Calculated properties

bare 4H-SiC(11-20), etch step CCl4(g) → CCl3 (on 1 Si) + Cl (on 1 Si), where the CCl3 is held only through its Cl, with no bond from its C to the surface (CCl4 breaking its C-Cl bond), 1.07 nm² cell
functional: r2SCAN+rVV10
r(Cl-C) at the TS, bond broken: 2.28 angstrom
lower bound on the magnitude of the transition-state imaginary frequency: 262 cm-1

bare GaN(10-10), etch step CCl4(g) → CCl3 (on 2 Ga) + Cl (on 1 Ga), where the CCl3 is held only through its Cl, with no bond from its C to the surface (CCl4 breaking its C-Cl bond), 0.99 nm² cell
functional: r2SCAN+rVV10
remark: a structure isn't fully relaxed
scissile Cl–C bond length in the transition structure: 2.61 angstrom

clean m-ZrO2(001), etch step CH3Cl(g) → CH3 (on 1 O) + Cl (on 2 Zr) (CH3Cl breaking its C-Cl bond), 1.07 nm² slab cell
functional: r2SCAN+rVV10
remark: the surface is metastable, as it has a lower form
r(Cl-C) at the TS, bond broken: 2.46 angstrom
lower bound on the magnitude of the transition-state imaginary frequency: 538 cm-1